L10 IrTa (112) / r²SCAN / surface energy γ: 2.8 J m-2
LuNd4Li5Se2S8 (001) (P1), alternate slab termination / r²SCAN (remark: may be polar) / surface energy γ: 0.8 J m-2
CdZr3 (102) (P4/mmm) / r²SCAN / surface energy γ: 1.6 J m-2
Os2NbLu (110) (P4/mmm) / r²SCAN / surface energy γ: 2.4 J m-2
Sn2Ni2ZrSc (01-12) (R3m), nonmagnetic calculation / r²SCAN / surface energy γ: 1.6 J m-2
KRh2P2 (I4/mmm), (001) surface / GGA-PBE / surface energy γ: 0.3 J m-2
NbIr2Sb (211) (Fm-3m) / r2SCAN+rVV10 (remark: perhaps lowered by a distortion) / surface energy γ: 0.3 J m-2
Al3Ti5 (001) (I4/mmm) / r²SCAN / surface energy γ: 2.1 J m-2
AuNb3 (110) (Pm-3n) / r²SCAN / surface energy γ: 2.5 J m-2
Tl2CoZr6 (10-10) (P-62m) / r²SCAN / surface energy γ: 1.4 J m-2
Al2ZnPd2 (10-10) (P-3m1) / r²SCAN / surface energy γ: 1.4 J m-2
B33 NiHf (111) (Cmcm), nonmagnetic calculation / r²SCAN / surface energy γ: 2.0 J m-2
ZrZn (Pm-3m), (110) surface / r²SCAN / surface energy γ: 1.9 J m-2
zinc-blende HgSe (100) (F-43m), alternate slab termination / GGA-PBE / surface energy γ: 0.9 J m-2
NbOsIr2 (P4/mmm), (101) surface / r²SCAN / surface energy γ: 3.2 J m-2
CsCl-type InY (100) / r²SCAN / surface energy γ: 1.2 J m-2
Ta2Si (112) (I4/mcm) / r²SCAN / surface energy γ: 2.7 J m-2
PdCoP (101) (P4/nmm), nonmagnetic calculation / r²SCAN / surface energy γ: 1.5 J m-2
AlNbTi2 (001) (I4/mmm) / r²SCAN / surface energy γ: 2.0 J m-2
PaRu2OsB (P4/mmm), (100) surface / r²SCAN / surface energy γ: 2.7 J m-2
Nd2O2S (01-11) (P-3m1) / r²SCAN / surface energy γ: 0.8 J m-2
antiperovskite SnCa3O (211) / GGA-PBE / surface energy γ: 0.9 J m-2
Ti3Pt (Pm-3m), (100) surface / r²SCAN / surface energy γ: 2.2 J m-2
Ta2NbAu (Ama2), (100) surface / r²SCAN / surface energy γ: 2.5 J m-2
La2TeCl2 (R-3m), (0001) surface / r2SCAN+rVV10 / surface energy γ: 0.1 J m-2
AlV2 (001) (I4/mmm) / r²SCAN / surface energy γ: 2.1 J m-2
ZnTi3 (211) (Pm-3m) / r²SCAN / surface energy γ: 2.2 J m-2
TiNbC2 (P4/mmm), (110) surface / r²SCAN / surface energy γ: 1.6 J m-2
AlAu3 (111) (Pm-3m) / r²SCAN (remark: perhaps lowered by a distortion) / surface energy γ: 0.8 J m-2
YB2C2 (001) (P4/mbm) / r²SCAN / surface energy γ: 1.8 J m-2
RhNiP (100) (P4/nmm), nonmagnetic calculation / r²SCAN / surface energy γ: 1.9 J m-2
BeMo (010) (Cmcm) / r²SCAN / surface energy γ: 3.0 J m-2